{"formula": "Hf2CoPdCu2Al2", "sg": "P-4m2", "xc": "r²SCAN", "largest spin moment within a sphere [μB]": 1.46}
{"formula": "wurtzite cobalt monoxide", "xc": "r²SCAN+U", "largest spin moment within a sphere [μB]": 2.46, "best other order less best altermagnet [meV per magnetic atom]": -34, "observed": "CoO (rock salt, Fm-3m): ordered moment = 3.8 μB (for Co)"}
{"formula": "RaNp(PO4)2", "sg": "C2/c", "xc": "r²SCAN+U", "largest spin moment within a sphere [μB]": 2.68}
{"formula": "Hf6VBi2", "sg": "P-62m", "xc": "r²SCAN", "largest spin moment within a sphere [μB]": 0.72}